DFT results

| formula | space group | system | method | remark | substitution energy [eV] |
|---|---|---|---|---|---|
| Se10Sn3Ti2 | P-1 | I substitutional on Se (site 2 of 5), sublattice concentration 1/20 | LDA | doubtful: it includes the strain energy of another functional's geometry | -0.67 |
| TaTe2 | - | vanadium substitutional on Ta in a sheet, sublattice concentration 1/12 | GGA-PBEsol | - | 0.04 |
| Ga2Ge3N8Zn3 | P-4 | As substitutional on N (next to 1 Ga, 2 Ge and 1 Zn), sublattice concentration 1/16 | HSE06 | doubtful: it includes the strain energy of another functional's geometry | 2.84 |
| Ga2MgPt2Zn2 | R-3m | Ni substitutional on Pt, sublattice concentration 1/8 | HSE06 | - | 1.33 |
| GePdSe3 | C2/m | I substitutional on Se (site 1 of 3), sublattice concentration 1/18 | mBEEF | doubtful: it includes the strain energy of another functional's geometry | 1.27 |
| Hg2Zn4S5Se | P3m1 | In substituting for Hg (site 1 of 2), 1 in 6 | GGA-PBEsol | doubtful | -0.03 |
| La3Zn2 | I4/mmm | Y substituting for La (13-fold site), 1 in 15 | MACE-MPA-0 (machine-learned potential) | - | 0.02 |
| Fe2Ga3Mn | Cmmm | Zn substitutional on Fe, sublattice concentration 1/12 | r²SCAN | - | 0.50 |
| MoPt2Si3 | Pmc21 | Ir substitutional on Pt (10-fold site), sublattice concentration 1/8 | optPBE-vdW | doubtful: it includes the strain energy of another functional's geometry | -0.03 |
| CrFrN2 | Fd-3m | Mn substitutional on Cr, sublattice concentration 1/8 | rMS-RPBEl | doubtful: it includes the strain energy of another functional's geometry | 0.59 |
| AuCa2Pt | Amm2 | La substitutional on Ca (next to 4 Au and 3 Pt), sublattice concentration 1/12 | r2SCAN-L | doubtful: it includes the strain energy of another functional's geometry | -0.32 |
| CaO4Ti2 | Cmcm | Sb substitutional on Ca, sublattice concentration 1/6 | r²SCAN | - | 7.39 |
| MgGeP2 | I-42d | As substituting for P, 1 in 16 | r²SCAN | - | 0.11 |
| delafossite CuO2Sc | R-3m | Ge substitutional on O, sublattice concentration 1/14 | HSE06 | - | 8.20 |
| alpha-La2O9W2 | - | Se substitutional on W (5-fold site), sublattice concentration 1/4 | r2SCAN+rVV10 | doubtful: it includes the strain energy of another functional's geometry | 6.61 |
| CuInPd6 | P4/mmm | Pt substitutional on Pd (next to 2 Cu, 2 In and 8 Pd), sublattice concentration 1/24 | r2SCAN-L | doubtful: it includes the strain energy of another functional's geometry | -0.02 |